| crystal | space group | functional | result |
|---|---|---|---|
| C14H13AgF6N5P | P-1 | HSE06 hybrid DFT | calculated smallest direct gap 3.14 eV; calculated band gap in the presence of spin-orbit coupling 3.10 eV |
| CaFeC | P4/nmm | r2SCAN+rVV10 | ΔE$_f$ 0.0 eV/atom |
| La$_2$Ir$_4$AlSn$_3$ | P$\bar{4}$m2 | r2SCAN meta-GGA | volume 21 Å³ per atom |
| CuPtSe$_3$ | C2/m | r2SCAN meta-GGA | avg. Im ε$_{inter}$ for λ from 800 to 2500 nm 15 |
| GaZrBr$_5$ | C2/c | r2SCAN+rVV10 | electron DOS effective mass 2.3 m₀; effective density of states in the conduction band at 300 K 8.5e+19 cm^-3; energy separation to the next conduction band 0.03 eV; effective mass of holes 2.0 m₀; density of states effective mass of holes 4.9 m₀; effective valence band density of states (300 K) 2.7e+20 cm^-3 |
| Ba6AgN | R-3 | r2SCAN meta-GGA | first-neighbor distance r(Ba–N) 2.80 Å; first-neighbor distance r(Ba–Ag) 3.41 Å |
| NiNbO4 | P2/c | HSE06 hybrid DFT | calculated smallest direct gap 1.80 eV |
| C$_{10}$H$_{18}$CuN$_6$S$_2$ | P$\bar{1}$ | r2SCAN+rVV10 shifted to the HSE06 gap | index of refraction at 589 nm along a principal axis tilted 21° from a 1.66; refractive index at 589 nm for light polarized at 25° to b 2.10; refractive index n for 589 nm light polarised at 30° to the c axis 2.66 |
| Tl3CoCl5 | I4/mcm | r2SCAN+U+rVV10 | valence-band hole effective mass within the ab plane 1.1 m₀; c-axis hole effective mass 14 m₀ |
| C$_{15}$H$_{17}$CuN$_5$O | P2$_1$ | HSE06 hybrid DFT | size of the largest magnetic moment inside any copper atomic sphere 0.67 μB |
| PbO | Cmce | r2SCAN+rVV10 shifted to the HSE06 gap | calculated onset energy in excess of the band gap E$_g$ 0.25 eV; direct absorption edge (α = 10 μm⁻¹) 3.14 eV; direct absorption coefficient at 589 nm 0.00 per μm; ideal solar cell efficiency η (thickness L = 0.5 μm, direct absorption) 6.3 % |
| NbV$_2$Rh$_3$ | P4/mmm | r2SCAN meta-GGA | Fermi-level DOS projected onto Nb 4d orbitals (per eV per Nb atom) 0.74; Fermi-level DOS projected onto V 3d orbitals (per eV per V atom) 1.07; Fermi-level DOS projected onto Rh 4d orbitals (per eV per Rh atom) 0.34 |
| MgHfIr$_4$Zn$_2$ | P4/mmm | r2SCAN meta-GGA | ε″ (interband, 3 eV) 13; ε″ (interband, 5 eV) 10 |
| La6Fe | Pnma | r2SCAN meta-GGA | g(E$_F$) 0.95 per eV per atom |
| Sr2PtIrO6 | C2/m | r2SCAN meta-GGA | magnetization M 0.0 μB per atom |
| HfTa$_2$Mo | P4/mmm | r2SCAN meta-GGA | ΔE$_f$ 0.0 eV/atom |